W2VSi6 in Fmmm was studied in optB88-vdW (remark: doubtful: it includes the strain energy of another functional's geometry), where its formation energy equals -0.21 eV per atom. Within SOGGA, tetragonal Sn<sub>2</sub>Au<sub>2</sub>Ba in I4/mmm, tetragonal is found to have a formation energy of -0.61 eV per atom. Within DFT-LDA, monoclinic GaLiSTe in Cc, monoclinic (remark: doubtful: it includes the strain energy of another functional's geometry) is found to have a formation energy of -0.82 eV per atom. rhombohedral BiInK<sub>2</sub>I<sub>6</sub> in R3, rhombohedral was studied in DFT-LDA, where its formation energy equals -1.18 eV per atom. trigonal RuTaN<sub>2</sub> in P321, trigonal was studied in r2SCAN+SOC, where its formation energy equals -0.36 eV per atom. tetragonal InZnFe<sub>4</sub>Ti<sub>6</sub> in I4/mmm, tetragonal was studied in DFT (r2SCAN), where its formation energy equals -0.18 eV per atom. monoclinic Pt<sub>7</sub>CuGe<sub>2</sub> in Cm, monoclinic was studied in DFT (PBEsol), where its formation energy equals -0.21 eV per atom. Within DFT (PBEsol), cubic AuSrBaP in F-43m, cubic is found to have a formation energy of -0.88 eV per atom. Within SCAN, trigonal In<sub>2</sub>ZrHf<sub>3</sub>C<sub>2</sub> in P3m1, trigonal (remark: doubtful: it includes the strain energy of another functional's geometry) is found to have a formation energy of -0.85 eV per atom. Within DFT (PBEsol), monoclinic In<sub>2</sub>Cu<sub>2</sub>SSe<sub>3</sub> in C2, monoclinic is found to have a formation energy of -0.43 eV per atom. trigonal Zn<sub>2</sub>Ca<sub>2</sub>O<sub>2</sub>SeTe in P3m1, trigonal was studied in DFT (r2SCAN), where its formation energy equals -1.88 eV per atom. orthorhombic ZnAgMg in Imma, orthorhombic was studied in MACE-MPA-0 (machine-learned potential), where its formation energy equals -0.16 eV per atom. Au2HgGeS2Te2 in Fmm2 was studied in DFT (PBEsol), where its formation energy equals -0.04 eV per atom. Within DFT (r2SCAN), orthorhombic Ga<sub>3</sub>GeSe<sub>2</sub> in Immm, orthorhombic is found to have a formation energy of -0.21 eV per atom. hexagonal ZnAgAl in P-6m2, hexagonal was studied in AM05, where its formation energy equals 0.08 eV per atom. Within DFT-LDA, Sn4GeTe5 in I4 (remark: doubtful: it includes the strain energy of another functional's geometry) is found to have a formation energy of -0.23 eV per atom.